DFT results

Crystal  Symmetry  Theory  Density ρ [g/cm3]  E_compound − E_competing phases [meV atom⁻¹]  Crystal binding energy relative to isolated atoms [eV per atom]
SbB3O6  C2  r2SCAN+rVV10  3.89  -23  6.20